Relaxed structures from a DFT study of S on As's site next to interstitial H in GaAs (F-43m)

They can include metastable forms and reference structures, such as a clean host or a free molecule. Learned potentials proposed many of the starting structures, and made any amorphous part.

A periodic cell (As127Ga128HS, charge +2), relaxed in HSE06:
257
Lattice="-11.367 11.367 11.367 11.367 -11.367 11.367 11.367 11.367 -11.367" pbc="T T T"
Ga 11.366 11.364 -11.363
As 9.945 12.785 -9.945
As 7.106 7.104 -7.106
As 9.945 9.943 -7.11
Ga 5.696 5.692 -5.675
Ga 11.369 5.683 -5.684
Ga 17.029 5.688 -5.679
Ga 8.529 8.525 -5.687
Ga 14.206 8.523 -5.69
Ga 5.686 11.371 -5.685
Ga 11.368 11.363 -5.697
As 7.106 4.261 -4.262
As 4.265 7.106 -4.261
As 9.944 7.103 -4.263
As 15.62 7.108 -4.258
As 7.103 9.943 -4.267
As 12.784 9.944 -4.269
As 4.27 12.787 -4.256
As 9.945 12.785 -4.278
As 7.102 15.627 -4.269
As 4.262 18.469 -4.263
As 18.429 4.279 -4.219
Ga 11.378 8.514 -2.852
Ga 8.527 11.368 -2.866
Ga 5.68 2.845 -2.846
Ga 17.023 2.832 -2.813
Ga 2.853 5.69 -2.831
Ga 8.529 5.679 -2.841
Ga 14.206 5.677 -2.843
Ga 5.687 8.528 -2.839
Ga 2.842 11.372 -2.84
Ga 5.686 14.219 -2.841
As 1.421 1.42 -1.415
As 18.467 1.418 -1.414
As 4.264 4.262 -1.418
As 9.945 4.256 -1.423
As 15.614 4.263 -1.407
As 1.423 7.105 -1.418
As 7.103 7.1 -1.423
As 12.784 7.097 -1.422
As 4.261 9.945 -1.421
As 9.924 9.932 -1.434
As 1.419 12.788 -1.421
As 7.112 12.768 -1.414
As 4.26 15.627 -1.42
As 1.42 18.469 -1.422
Ga 11.417 11.291 -0.075
Ga 5.679 0.005 -0.005
Ga 11.366 0.003 -0.002
Ga 17.046 -0.006 0.006
Ga 2.843 2.844 0.004
Ga 8.523 2.839 -0.003
Ga 14.2 2.835 0.007
Ga 19.888 2.838 0.006
Ga 0.004 5.686 0.006
Ga 5.686 5.681 0.004
Ga 11.368 5.669 -0.004
Ga 17.047 5.681 0.002
Ga 2.842 8.526 0.005
Ga 8.527 8.501 0.002
Ga 14.216 8.512 -0.017
Ga 0.001 11.374 0.008
Ga 5.664 11.369 0.003
Ga 2.832 14.212 -0.002
Ga 2.841 19.89 -0.005
As 7.1 -1.415 1.418
As 12.788 -1.416 1.421
As 4.261 1.421 1.419
As 9.945 1.421 1.419
As 15.628 1.419 1.422
As 1.424 4.265 1.422
As 7.104 4.258 1.42
As 12.784 4.258 1.425
As 18.469 4.262 1.421
As -1.42 7.104 1.422
As 4.27 7.11 1.421
As 9.945 7.088 1.419
As 15.625 7.104 1.423
As 1.419 9.945 1.422
As 12.79 9.935 1.43
As 7.112 9.952 1.402
S 9.964 12.74 1.373
As -1.421 12.791 1.425
As 4.252 12.788 1.421
As 1.417 15.63 1.42
As 7.108 15.618 1.436
As -1.421 18.47 1.42
Ga 5.656 -2.813 2.833
Ga 11.366 -2.821 2.845
Ga 17.047 -2.846 2.846
Ga 2.834 0.006 2.836
Ga 8.521 0.005 2.839
Ga 14.21 0.003 2.845
Ga 19.889 -0.004 2.84
Ga -0.001 2.843 2.838
Ga 5.682 2.839 2.841
Ga 11.366 2.838 2.844
Ga 17.049 2.84 2.84
Ga -2.84 5.68 2.838
Ga 2.845 5.687 2.843
Ga 8.522 5.67 2.845
Ga 14.209 5.675 2.84
Ga -0.001 8.524 2.843
Ga 11.372 8.491 2.834
Ga -2.836 11.364 2.843
Ga 2.832 11.364 2.846
Ga -0.001 14.211 2.844
Ga 5.656 14.209 2.843
Ga -2.837 17.051 2.844
Ga 2.835 17.052 2.836
Ga 0 19.89 2.838
Ga 5.686 8.526 2.852
Ga 8.494 11.315 2.887
As 12.791 -4.251 4.258
As 7.062 -4.22 4.28
As 4.247 -1.408 4.264
As 9.944 -1.412 4.264
As 15.631 -1.419 4.262
As 1.417 1.424 4.258
As 7.102 1.421 4.263
As 12.791 1.422 4.266
As 18.471 1.419 4.258
As -1.42 4.263 4.258
As 4.263 4.261 4.26
As 9.947 4.258 4.263
As 15.63 4.259 4.262
As -4.257 7.096 4.263
As 1.422 7.105 4.261
As 7.102 7.097 4.26
As 12.791 7.095 4.265
As -1.42 9.942 4.265
As 4.26 9.946 4.261
As 9.959 9.927 4.254
As -4.256 12.785 4.264
As 1.417 12.787 4.264
As 7.108 12.803 4.252
As -1.42 15.631 4.265
As 4.254 15.631 4.265
As 1.419 18.47 4.26
Ga 8.522 -2.818 5.688
Ga 14.22 -2.831 5.691
Ga 5.68 0.002 5.682
Ga 11.371 0.005 5.687
Ga -2.845 2.844 5.671
Ga 2.842 2.839 5.675
Ga 8.527 2.837 5.681
Ga 14.212 2.843 5.687
Ga -0.003 5.684 5.676
Ga 5.678 5.677 5.685
Ga 11.364 5.676 5.685
Ga 17.045 5.684 5.678
Ga -2.844 8.524 5.683
Ga 2.838 8.522 5.685
Ga 8.508 8.512 5.689
Ga 14.206 8.517 5.684
Ga 11.335 11.335 5.708
Ga -5.676 11.37 5.684
Ga -0.003 11.365 5.684
Ga 5.681 11.351 5.686
Ga -2.837 14.21 5.684
Ga 2.835 14.203 5.685
Ga 11.419 -5.601 5.767
Ga 8.445 14.173 5.783
As 12.791 -7.109 7.116
As 9.93 -4.229 7.138
As 7.099 -1.412 7.11
As 12.79 -1.418 7.106
As 4.258 1.423 7.104
As 9.947 1.421 7.104
As 1.424 4.265 7.095
As 7.11 4.263 7.097
As 12.789 4.261 7.105
As -1.42 7.1 7.105
As 4.262 7.104 7.103
As 9.947 7.105 7.101
As -4.262 9.945 7.105
As 1.42 9.945 7.103
As 7.104 9.943 7.107
As 12.789 9.942 7.109
As -1.421 12.787 7.103
As 4.266 12.785 7.1
As 9.947 12.784 7.122
As 1.419 15.627 7.104
Ga 11.366 -8.523 8.546
Ga 8.522 -5.679 8.549
Ga 5.686 -2.845 8.522
Ga 11.375 -2.819 8.549
Ga 2.849 -0.018 8.513
Ga 8.53 0.003 8.526
Ga 0.005 2.833 8.491
Ga 5.699 2.834 8.51
Ga 11.366 2.842 8.525
Ga -2.859 5.688 8.512
Ga 2.839 5.684 8.518
Ga 8.523 5.682 8.524
Ga 14.205 5.684 8.522
Ga -5.689 8.529 8.52
Ga -0.005 8.529 8.521
Ga 5.678 8.519 8.53
Ga 11.362 8.52 8.53
Ga -8.529 11.37 8.529
Ga -2.844 11.371 8.522
Ga 2.841 11.361 8.524
Ga 8.517 11.355 8.542
Ga 0 14.204 8.524
As 4.266 -1.423 9.944
As 1.423 1.429 9.936
As 7.11 1.422 9.944
As -1.407 4.253 9.927
As 4.288 4.272 9.921
As 9.947 4.264 9.943
As -4.263 7.107 9.944
As 1.422 7.108 9.942
As 7.105 7.104 9.946
As -7.106 9.947 9.943
As 4.261 9.943 9.947
As -1.421 9.951 9.943
As -4.268 12.788 9.94
As 1.423 12.785 9.943
As 9.944 -7.103 9.956
As 7.099 -4.258 9.955
As 9.945 -1.41 9.957
As 9.946 9.942 9.951
Ga 2.905 2.825 11.317
Ga -2.873 2.886 11.315
Ga -0.031 5.707 11.336
Ga 8.53 -2.842 11.37
Ga 5.702 -0.011 11.357
Ga 8.531 2.842 11.365
Ga -5.686 5.685 11.352
Ga 5.691 5.684 11.37
Ga 11.364 5.683 11.366
Ga -2.85 8.541 11.356
Ga 2.838 8.528 11.371
Ga 8.523 8.522 11.371
As 1.459 4.281 12.708
As 7.11 -1.424 12.79
As 4.282 1.414 12.782
As 7.111 4.264 12.786
As -7.101 7.1 12.786
As -1.42 7.122 12.785
As 4.253 7.095 12.786
As -9.944 9.942 12.786
As 7.099 9.939 12.789
Ga 0.327 2.517 13.885
Ga 5.699 -2.857 14.202
Ga 2.905 -0.05 14.192
Ga 5.705 2.837 14.204
Ga 2.858 5.68 14.238
Ga -2.922 5.782 14.174
H -0.803 3.569 14.935
As 4.288 -1.447 15.64
As 1.459 1.34 15.648
As 4.282 4.259 15.627
As -1.644 4.482 15.849
Ga 2.858 2.871 17.048
As 4.253 1.419 18.463

A periodic cell (As127Ga128HS), relaxed in HSE06:
257
Lattice="-11.367 11.367 11.367 11.367 -11.367 11.367 11.367 11.367 -11.367" pbc="T T T"
Ga 8.544 11.382 -8.521
As 7.108 7.106 -7.107
As 9.948 9.945 -7.103
As 7.108 12.792 -7.108
Ga 5.686 5.686 -5.688
Ga 11.364 5.682 -5.682
Ga 8.524 8.525 -5.682
Ga 14.206 8.52 -5.681
Ga 5.686 11.369 -5.686
Ga 11.364 11.365 -5.681
Ga 5.678 17.053 -5.68
As 12.786 4.262 -4.263
As 9.944 7.104 -4.261
As 15.627 7.102 -4.265
As 7.104 9.946 -4.263
As 4.267 12.792 -4.265
As 4.258 18.473 -4.258
As 7.089 4.263 -4.249
Ga 2.855 5.673 -2.856
Ga 5.693 14.211 -2.851
Ga 5.667 2.837 -2.822
Ga 11.367 2.842 -2.84
Ga 8.522 5.682 -2.84
Ga 14.208 5.682 -2.843
Ga 5.681 8.525 -2.842
Ga 11.365 8.525 -2.842
Ga 8.524 11.366 -2.841
Ga 2.84 17.049 -2.84
As 1.502 7.147 -1.463
As 1.421 1.443 -1.389
As 7.104 1.42 -1.418
As 4.24 4.262 -1.389
As 9.946 4.264 -1.42
As 15.626 4.258 -1.423
As 7.102 7.104 -1.42
As 12.789 7.106 -1.423
As 9.944 9.945 -1.42
As 4.268 9.954 -1.422
As 1.425 12.79 -1.423
As 7.108 12.791 -1.422
As 4.268 15.629 -1.426
As 1.419 18.47 -1.42
Ga 8.528 2.841 0
Ga 14.207 2.839 -0.004
Ga 19.876 2.827 0.011
Ga 5.688 5.681 0.002
Ga 11.368 5.686 -0.003
Ga 17.039 5.691 -0.007
Ga 2.855 8.54 0.011
Ga 8.522 8.524 0.001
Ga 5.686 11.371 -0.003
Ga 11.364 11.366 0.001
Ga 2.844 14.209 -0.004
Ga 2.841 19.888 0
Ga 0.001 22.729 0.002
Ga 2.839 2.844 0.066
As 1.422 -1.424 1.423
As 7.103 -1.42 1.421
As 12.788 -1.421 1.42
As 18.484 -1.407 1.42
As -1.39 1.443 1.422
As 4.271 1.411 1.443
As 9.948 1.421 1.419
As 15.629 1.421 1.419
As 7.107 4.26 1.423
As 12.789 4.267 1.416
As 18.464 4.266 1.417
As 4.24 7.072 1.422
As 9.946 7.104 1.42
As 7.089 9.932 1.42
As 1.416 9.953 1.417
As -1.425 12.79 1.426
As 4.262 12.787 1.419
As 9.94 12.782 1.421
As 1.415 15.627 1.416
As -1.421 18.47 1.42
As 4.261 18.469 1.419
S 1.482 4.201 1.483
As -1.464 7.147 1.503
Ga 11.367 -2.84 2.842
Ga 17.06 -2.833 2.84
Ga 8.53 -0.003 2.84
Ga 14.209 0.001 2.84
Ga 0.065 2.844 2.84
Ga 11.368 2.849 2.835
Ga 17.048 2.845 2.839
Ga 2.839 5.618 2.84
Ga 8.528 5.683 2.842
Ga 14.207 5.688 2.845
Ga 5.667 8.505 2.846
Ga 11.367 8.524 2.841
Ga 2.838 11.368 2.839
Ga 8.515 11.357 2.84
Ga -0.005 14.209 2.845
Ga 5.681 14.207 2.84
Ga -2.841 17.05 2.841
Ga 2.834 17.048 2.835
Ga -0.001 19.888 2.842
Ga 2.85 -0.018 2.851
Ga 5.701 2.832 2.851
Ga -2.857 5.673 2.856
Ga 0.01 8.54 2.856
As -1.39 4.262 4.241
As 1.421 7.072 4.241
As 12.792 -4.26 4.26
As 4.269 -1.431 4.27
As 9.947 -1.419 4.261
As 15.634 -1.418 4.259
As 1.442 1.411 4.272
As 7.113 1.413 4.27
As 12.789 1.431 4.252
As 4.271 4.241 4.272
As 9.948 4.264 4.262
As 15.629 4.264 4.263
As 7.104 7.101 4.263
As 12.787 7.11 4.269
As 4.257 9.942 4.259
As 9.943 9.941 4.26
As -1.423 9.954 4.269
As -4.266 12.792 4.269
As 1.418 12.787 4.263
As 7.101 12.782 4.259
As -1.427 15.629 4.269
As 4.251 15.627 4.252
As 1.418 18.469 4.262
Ga 8.529 -2.847 5.68
Ga 14.208 -2.833 5.682
Ga 5.691 -0.009 5.692
Ga 11.37 0.014 5.67
Ga -2.823 2.837 5.668
Ga 2.85 2.832 5.702
Ga 8.53 2.843 5.686
Ga 14.209 2.843 5.682
Ga 0.001 5.681 5.689
Ga 5.685 5.685 5.686
Ga 11.367 5.685 5.685
Ga -2.843 8.525 5.682
Ga 2.845 8.505 5.668
Ga 8.524 8.525 5.685
Ga -5.687 11.369 5.687
Ga -0.004 11.371 5.687
Ga 5.68 11.363 5.681
Ga 11.363 11.364 5.679
Ga -2.852 14.211 5.694
Ga 2.839 14.207 5.682
Ga 8.515 14.209 5.682
Ga 5.669 17.046 5.67
As 9.947 -4.265 7.094
As 15.635 -4.262 7.097
As 1.42 -1.42 7.104
As 7.11 -1.427 7.111
As 12.788 -1.399 7.082
As -1.419 1.42 7.106
As 4.269 1.413 7.114
As 9.947 1.422 7.102
As -4.25 4.263 7.09
As 1.422 4.26 7.108
As 7.103 4.262 7.104
As 12.788 4.263 7.104
As -1.421 7.104 7.103
As 4.262 7.101 7.105
As 9.946 7.106 7.106
As -4.264 9.946 7.105
As 1.419 9.932 7.09
As 7.103 9.946 7.104
As -7.109 12.792 7.109
As -1.423 12.791 7.109
As 4.258 12.782 7.102
As 9.944 12.781 7.097
As 7.081 15.628 7.082
Ga 8.515 -5.696 8.516
Ga 5.679 -2.847 8.53
Ga 11.378 -2.833 8.516
Ga 2.839 -0.003 8.531
Ga 8.529 0.003 8.53
Ga 14.208 0.002 8.516
Ga -0.001 2.841 8.529
Ga 5.685 2.843 8.531
Ga 11.367 2.841 8.524
Ga -2.841 5.682 8.524
Ga 2.841 5.683 8.529
Ga 8.524 5.684 8.525
Ga -5.683 8.525 8.525
Ga 0 8.524 8.524
Ga 5.684 8.525 8.525
Ga 11.367 8.527 8.527
Ga -8.522 11.382 8.545
Ga -2.843 11.366 8.525
Ga 2.839 11.357 8.516
Ga 8.524 11.368 8.525
Ga 5.681 14.209 8.516
As 9.903 -7.186 9.904
As 7.093 -4.265 9.948
H 9.916 -4.234 9.917
As 4.26 -1.419 9.948
As 9.947 -1.41 9.948
As 1.418 1.421 9.949
As 7.101 1.422 9.948
As -1.421 4.264 9.947
As 4.261 4.264 9.949
As 9.943 4.261 9.944
As -4.262 7.104 9.945
As 1.419 7.104 9.947
As 7.105 7.106 9.947
As -7.105 9.945 9.949
As -1.421 9.945 9.945
As 4.259 9.941 9.945
As 9.946 9.947 9.947
As 1.42 12.782 9.941
As 7.096 12.781 9.945
Ga 10.848 -5.166 10.849
Ga 2.841 -2.84 11.368
Ga 8.515 -2.833 11.38
Ga 5.669 0.014 11.372
Ga 11.358 0.011 11.36
Ga -2.841 2.842 11.368
Ga 2.834 2.849 11.37
Ga 8.523 2.841 11.368
Ga -5.683 5.682 11.365
Ga -0.004 5.686 11.369
Ga 5.684 5.685 11.368
Ga 11.363 5.682 11.364
Ga -2.843 8.525 11.366
Ga 2.84 8.524 11.368
Ga 8.526 8.527 11.368
Ga -5.682 11.365 11.365
Ga 0 11.366 11.365
Ga 5.678 11.364 11.364
As 4.259 -4.26 12.793
As 1.419 -1.421 12.789
As 7.081 -1.398 12.789
As 4.251 1.432 12.79
As -4.264 4.262 12.787
As 1.415 4.267 12.79
As 7.103 4.263 12.789
As -1.424 7.106 12.79
As 4.268 7.11 12.788
Ga 5.681 -2.832 14.209
Ga 2.839 0.001 14.21
Ga 8.515 0.002 14.209
Ga -0.005 2.839 14.208
Ga 5.681 2.843 14.21
Ga -2.844 5.682 14.209
Ga 2.844 5.688 14.208
Ga -5.682 8.52 14.207
As 7.095 -4.262 15.636
As 4.258 -1.418 15.635
As 1.418 1.421 15.63
As -1.425 4.257 15.627
As 4.262 4.265 15.63
As -4.266 7.102 15.628
Ga 2.838 2.845 17.049
Ga -0.008 5.691 17.04
Ga 2.838 -2.833 17.061
As 1.419 -1.407 18.485
As 1.416 4.266 18.465
Ga 0.01 2.827 19.878

A periodic cell (As127Ga128HS, charge +2), relaxed in DD-r2SCAN (8.6% exact exchange):
257
Lattice="-11.3152 11.3152 11.3152 11.3152 -11.3152 11.3152 11.3152 11.3152 -11.3152" pbc="T T T"
Ga 11.314 11.313 -11.311
As 9.899 12.728 -9.899
As 7.073 7.073 -7.072
As 12.728 7.072 -7.074
As 9.9 9.899 -7.077
Ga 11.317 5.658 -5.657
Ga 16.951 5.663 -5.652
Ga 8.49 8.487 -5.66
Ga 14.14 8.485 -5.663
Ga 5.659 11.32 -5.659
Ga 11.316 11.312 -5.671
Ga 5.669 5.667 -5.648
As 9.899 12.728 -4.258
As 7.073 4.242 -4.242
As 12.728 4.241 -4.243
As 18.344 4.26 -4.199
As 4.246 7.074 -4.241
As 9.899 7.072 -4.243
As 15.548 7.077 -4.238
As 7.07 9.899 -4.246
As 12.725 9.9 -4.249
As 4.251 12.73 -4.236
As 7.07 15.556 -4.249
As 4.242 18.386 -4.243
Ga 8.488 11.318 -2.852
Ga 5.654 2.833 -2.832
Ga 16.945 2.82 -2.799
Ga 2.84 5.665 -2.817
Ga 8.49 5.655 -2.828
Ga 14.14 5.652 -2.83
Ga 5.661 8.49 -2.825
Ga 11.326 8.477 -2.838
Ga 2.829 11.321 -2.826
Ga 5.659 14.155 -2.827
As 1.414 1.415 -1.408
As 18.382 1.412 -1.407
As 4.245 4.243 -1.411
As 9.9 4.238 -1.416
As 15.543 4.245 -1.4
As 1.416 7.074 -1.411
As 7.07 7.069 -1.416
As 12.725 7.066 -1.415
As 4.242 9.901 -1.414
As 9.879 9.889 -1.426
As 1.412 12.731 -1.414
As 7.079 12.711 -1.406
As 4.241 15.557 -1.413
As 1.413 18.386 -1.415
Ga 11.366 11.241 -0.074
Ga 5.653 0.006 -0.005
Ga 11.314 0.004 -0.002
Ga 16.968 -0.005 0.006
Ga 2.829 2.832 0.005
Ga 8.483 2.827 -0.003
Ga 14.135 2.823 0.008
Ga 19.798 2.826 0.007
Ga 11.316 5.644 -0.003
Ga 0.004 5.661 0.007
Ga 5.66 5.656 0.005
Ga 16.969 5.656 0.003
Ga 2.829 8.488 0.006
Ga 8.488 8.463 0.003
Ga 14.151 8.474 -0.016
Ga 0.001 11.323 0.008
Ga 5.638 11.319 0.004
Ga 2.819 14.148 -0.002
Ga 2.828 19.8 -0.005
As 7.067 -1.408 1.412
As 12.73 -1.409 1.415
As 4.242 1.416 1.414
As 9.899 1.415 1.413
As 15.557 1.413 1.416
As 1.417 4.247 1.416
As 7.071 4.239 1.414
As 12.725 4.239 1.419
As 18.384 4.244 1.415
As -1.413 7.072 1.416
As 4.251 7.079 1.415
As 9.899 7.057 1.413
As 15.554 7.072 1.417
As 1.412 9.901 1.416
As 7.079 9.908 1.396
As 12.731 9.891 1.424
As -1.414 12.734 1.419
As 4.232 12.73 1.415
S 9.917 12.684 1.369
As 7.075 15.548 1.43
As 1.41 15.56 1.414
As -1.415 18.386 1.414
Ga 5.63 -2.8 2.82
Ga 11.315 -2.808 2.833
Ga 16.969 -2.832 2.833
Ga 2.82 0.007 2.824
Ga 8.482 0.006 2.826
Ga 14.145 0.004 2.833
Ga 19.799 -0.003 2.827
Ga -0.001 2.831 2.826
Ga 5.656 2.827 2.828
Ga 11.314 2.826 2.832
Ga 16.971 2.828 2.827
Ga 8.483 5.645 2.832
Ga 14.144 5.65 2.827
Ga -2.827 5.655 2.826
Ga 2.832 5.662 2.831
Ga -0.001 8.486 2.83
Ga 5.659 8.488 2.84
Ga 11.319 8.454 2.822
Ga -2.823 11.314 2.831
Ga 2.819 11.313 2.833
Ga -0.002 14.147 2.832
Ga 5.629 14.145 2.83
Ga -2.824 16.974 2.831
Ga 2.822 16.975 2.824
Ga 0 19.8 2.825
Ga 8.455 11.265 2.874
As 12.733 -4.231 4.239
As 4.228 -1.4 4.245
As 9.899 -1.405 4.245
As 15.56 -1.411 4.244
As 1.41 1.418 4.24
As 7.069 1.415 4.244
As 12.732 1.416 4.247
As 18.386 1.414 4.24
As -1.414 4.244 4.24
As 4.243 4.243 4.241
As 9.901 4.239 4.244
As 15.558 4.241 4.243
As -4.238 7.065 4.244
As 1.415 7.073 4.242
As 7.07 7.066 4.241
As 12.732 7.064 4.246
As -1.414 9.898 4.246
As 4.241 9.902 4.242
As 9.913 9.884 4.235
As -4.237 12.728 4.245
As 1.41 12.729 4.245
As 7.075 12.745 4.233
As -1.414 15.561 4.246
As 4.234 15.561 4.246
As 7.029 -4.2 4.261
Ga -2.832 2.832 5.646
Ga 11.369 -5.577 5.738
Ga 8.483 -2.805 5.663
Ga 14.155 -2.818 5.665
Ga 5.654 0.003 5.656
Ga 11.319 0.006 5.661
Ga 2.829 2.827 5.65
Ga 8.488 2.825 5.656
Ga 14.147 2.831 5.662
Ga -0.003 5.659 5.651
Ga 5.652 5.652 5.659
Ga 11.312 5.651 5.66
Ga 16.968 5.659 5.653
Ga -2.831 8.486 5.657
Ga 2.825 8.484 5.66
Ga 8.469 8.474 5.663
Ga 14.141 8.48 5.659
Ga -5.65 11.319 5.659
Ga -0.003 11.314 5.659
Ga 5.655 11.3 5.661
Ga 11.284 11.285 5.682
Ga -2.824 14.146 5.659
Ga 2.822 14.139 5.66
Ga 8.406 14.109 5.757
As 12.733 -7.076 7.084
As 9.886 -4.211 7.105
As 7.067 -1.405 7.078
As 12.731 -1.411 7.074
As 4.239 1.417 7.072
As 9.902 1.416 7.072
As 1.417 4.246 7.064
As 7.077 4.244 7.065
As 12.73 4.242 7.073
As -1.414 7.069 7.074
As 4.242 7.072 7.071
As 9.901 7.073 7.069
As -4.243 9.901 7.073
As 1.413 9.9 7.071
As 7.071 9.898 7.076
As 12.73 9.897 7.077
As -1.415 12.729 7.072
As 4.246 12.728 7.068
Ga 11.314 -8.483 8.508
Ga 8.483 -5.652 8.511
Ga 5.66 -2.831 8.484
Ga 11.323 -2.806 8.51
Ga 2.836 -0.017 8.475
Ga 8.491 0.004 8.487
Ga 0.004 2.822 8.454
Ga 5.673 2.823 8.473
Ga 11.314 2.83 8.486
Ga -2.846 5.663 8.474
Ga 2.826 5.659 8.48
Ga 8.484 5.657 8.486
Ga 14.14 5.659 8.484
Ga -5.663 8.491 8.482
Ga -0.006 8.491 8.483
Ga 5.652 8.481 8.492
Ga 11.309 8.482 8.492
Ga -8.49 11.319 8.491
Ga -2.831 11.32 8.484
Ga 2.828 11.31 8.485
Ga 8.478 11.304 8.503
Ga 0 14.14 8.485
As 9.899 -7.07 9.911
As 7.067 -4.237 9.91
As 4.246 -1.416 9.9
As 9.899 -1.403 9.912
As 1.416 1.424 9.891
As 7.078 1.417 9.899
As -1.402 4.235 9.884
As 9.901 4.245 9.898
As 4.267 4.253 9.877
As -4.244 7.075 9.899
As 1.415 7.077 9.898
As 7.072 7.073 9.901
As -7.074 9.902 9.899
As -1.415 9.906 9.898
As 4.241 9.898 9.902
As 9.9 9.898 9.907
As -4.248 12.731 9.895
As 1.416 12.728 9.898
Ga 8.491 -2.828 11.319
Ga 5.676 -0.01 11.306
Ga 2.89 2.813 11.268
Ga 8.492 2.83 11.314
Ga -2.86 2.874 11.265
Ga -5.661 5.66 11.3
Ga -0.031 5.682 11.285
Ga 5.665 5.659 11.319
Ga 11.312 5.658 11.314
Ga -2.837 8.503 11.305
Ga 2.825 8.491 11.32
Ga 8.484 8.484 11.32
As 7.078 -1.416 12.732
As 4.262 1.409 12.724
As 7.079 4.245 12.728
As 1.451 4.262 12.653
As -7.069 7.068 12.728
As -1.414 7.09 12.727
As 4.234 7.064 12.729
As -9.899 9.898 12.728
As 7.067 9.895 12.731
Ga 0.318 2.517 13.833
Ga 5.673 -2.843 14.138
Ga 2.89 -0.048 14.128
Ga 5.679 2.825 14.14
Ga -2.909 5.756 14.11
Ga 2.845 5.656 14.173
H -0.806 3.543 14.859
As 4.267 -1.438 15.569
As 1.451 1.338 15.578
As 4.262 4.241 15.556
As -1.637 4.461 15.776
Ga 2.845 2.858 16.971
As -1.414 1.412 18.405
As 4.233 1.413 18.379
